Calculated properties

compound  space group  system  method  remark  result
trigonal Mg3Ag2Ga4Al2  #164  (10-10) face, d_slab = 7.6 Å  LDA  doubtful: it includes the strain energy of another functional's geometry  E_surf 1.20 J/m2
In4GaTe3Se2  C2/m  neutral Ga-on-Se antisite, 30-atom cell  PBEsol  -  mean density of states in a window of roughly ±0.4 eV centred on EF 0.355 states/eV per atom
orthorhombic IrCoNi2Al4  #25  -  MS-B86bl  doubtful: the average over energy may be far from the value at the Fermi level itself, and can even change the other way  mean density of states in a window of roughly ±0.4 eV centred on EF 0.456 states/eV per atom
Ta2CuCo3Al3  Amm2  -  MACE-MPA-0 (machine-learned potential)  doubtful: the cell and its end members may not have kept one structure  ΔH_mix relative to CuCoAl (P-62m) and TaCoAl (P-62m) -7.535 meV/atom